{"formula": "Sc2Ni2O7", "sg": "Fd-3m", "case": "V_Ni defect", "xc": "r2SCAN with HSE06 band edges", "ZPL energy for electron capture by the +1 charge state [eV]": 1.02, "Franck–Condon shift for electron capture at charge +1 [eV]": 0.38, "average phonon energy for electron capture in charge state +1 [meV]": 44, "Huang–Rhys factor S (lower bound, electron capture, q = +1)": 8.7, "classical barrier for nonradiative electron capture in the +1 charge state [eV]": 0.26, "luminescence peak if a centre of charge +1 captures an electron radiatively [eV]": 0.64}
{"formula": "ZrSr6O8", "sg": "Fm-3m", "case": "Nb_Zr defect", "xc": "r2SCAN with HSE06 band edges", "remark": "further charges may be stable", "zero-phonon line for hole capture in charge state 0 [eV]": 4.61}
{"formula": "Ga2SrO4", "sg": "P21", "case": "gallium-site vanadium, site at 0.22 0.67 0.72, multiplicity 2, Wyckoff letter a", "xc": "r2SCAN with HSE06 band edges", "remark": "further charges may be stable", "zero-phonon line for hole capture in charge state +1 [eV]": 2.66, "reorganisation energy λ for hole capture by a centre of charge +1 [eV]": 1.13, "mean phonon energy Eph for capture of a hole by the +1 charge state [meV]": 82, "lower bound on the HR factor for hole capture at charge +1": 13.7, "ΔEb (classical, nonradiative hole capture, q = +1) [eV]": 0.51, "vertical emission energy for radiative hole capture by the +1 state [eV]": 1.53}
{"formula": "Ba2YTaO6", "sg": "I4/m", "case": "Mg on Y's site", "xc": "r2SCAN with HSE06 band edges", "ZPL energy for electron capture by the 0 charge state [eV]": 4.19, "Franck–Condon shift for electron capture at charge 0 [eV]": 1.26, "average phonon energy for electron capture in charge state 0 [meV]": 46, "Huang–Rhys factor S (lower bound, electron capture, q = 0)": 27.5, "classical barrier for nonradiative electron capture in the 0 charge state [eV]": 1.69, "luminescence peak if a centre of charge 0 captures an electron radiatively [eV]": 2.92}
{"formula": "2H-MoS2", "sg": "P63/mmc", "case": "interstitial Cr", "xc": "r2SCAN+rVV10 with HSE06 band edges", "remark": "further charges may be stable", "ZPL energy for electron capture by the +2 charge state [eV]": 1.27, "Franck–Condon shift for electron capture at charge +2 [eV]": 0.07, "luminescence peak if a centre of charge +2 captures an electron radiatively [eV]": 1.20, "emission FWHM at 300 K for electron capture in charge state +2 [eV]": 0.14}
{"formula": "ordered AlSb0.75As0.25", "sg": "P-43m", "case": "V_Al defect", "xc": "r2SCAN+rVV10 with HSE06 band edges", "zero-phonon line for hole capture in charge state -2 [eV]": 0.82, "reorganisation energy λ for hole capture by a centre of charge -2 [eV]": 0.13, "mean phonon energy Eph for capture of a hole by the -2 charge state [meV]": 28, "vertical emission energy for radiative hole capture by the -2 state [eV]": 0.69, "300 K emission peak width (FWHM) for capture of a VBM hole by the -2 charge state [eV]": 0.20}
{"formula": "GaAs", "case": "Ti_i defect", "xc": "HSE06", "remark": "further charges may be stable", "ZPL energy for electron capture by the +2 charge state [eV]": 0.79, "Franck–Condon shift for electron capture at charge +2 [eV]": 0.13, "average phonon energy for electron capture in charge state +2 [meV]": 24, "luminescence peak if a centre of charge +2 captures an electron radiatively [eV]": 0.66, "emission FWHM at 300 K for electron capture in charge state +2 [eV]": 0.20}
{"formula": "Te2SO7", "sg": "Pmn21", "case": "C_O defect, 4b site (0.24, 0.91, 0.87)", "xc": "r2SCAN+rVV10 with HSE06 band edges", "remark": "further charges may be stable", "ZPL energy for electron capture by the +2 charge state [eV]": 2.90, "Franck–Condon shift for electron capture at charge +2 [eV]": 1.25, "average phonon energy for electron capture in charge state +2 [meV]": 47, "Huang–Rhys factor S (lower bound, electron capture, q = +2)": 26.5, "classical barrier for nonradiative electron capture in the +2 charge state [eV]": 0.54, "luminescence peak if a centre of charge +2 captures an electron radiatively [eV]": 1.65}
{"formula": "low-temperature monoclinic BiPO4", "case": "Fe_Bi defect", "xc": "r2SCAN with HSE06 band edges", "zero-phonon line for hole capture in charge state -1 [eV]": 2.71, "reorganisation energy λ for hole capture by a centre of charge -1 [eV]": 1.00, "mean phonon energy Eph for capture of a hole by the -1 charge state [meV]": 68, "lower bound on the HR factor for hole capture at charge -1": 14.7, "ΔEb (classical, nonradiative hole capture, q = -1) [eV]": 0.73, "vertical emission energy for radiative hole capture by the -1 state [eV]": 1.71}
{"formula": "stannite Cu2ZnGeSe4", "sg": "I-42m", "case": "Sb on Ge's site", "xc": "HSE06", "zero-phonon line for hole capture in charge state 0 [eV]": 0.55, "reorganisation energy λ for hole capture by a centre of charge 0 [eV]": 0.23, "mean phonon energy Eph for capture of a hole by the 0 charge state [meV]": 22, "lower bound on the HR factor for hole capture at charge 0": 10.5, "ΔEb (classical, nonradiative hole capture, q = 0) [eV]": 0.11, "vertical emission energy for radiative hole capture by the 0 state [eV]": 0.32}
{"formula": "Zn4P6N12S", "sg": "I-43m", "case": "S on Zn's site", "xc": "r2SCAN with HSE06 band edges", "ZPL energy for electron capture by the -1 charge state [eV]": 2.93, "Franck–Condon shift for electron capture at charge -1 [eV]": 0.68, "average phonon energy for electron capture in charge state -1 [meV]": 55, "Huang–Rhys factor S (lower bound, electron capture, q = -1)": 12.4, "classical barrier for nonradiative electron capture in the -1 charge state [eV]": 1.85, "luminescence peak if a centre of charge -1 captures an electron radiatively [eV]": 2.25}
{"formula": "ferroelectric Ta2Bi2SrO9", "case": "W_Ta defect", "xc": "r2SCAN with HSE06 band edges", "remark": "further charges may be stable", "zero-phonon line for hole capture in charge state 0 [eV]": 3.06, "reorganisation energy λ for hole capture by a centre of charge 0 [eV]": 0.74, "mean phonon energy Eph for capture of a hole by the 0 charge state [meV]": 87, "lower bound on the HR factor for hole capture at charge 0": 8.6, "ΔEb (classical, nonradiative hole capture, q = 0) [eV]": 1.81, "vertical emission energy for radiative hole capture by the 0 state [eV]": 2.32}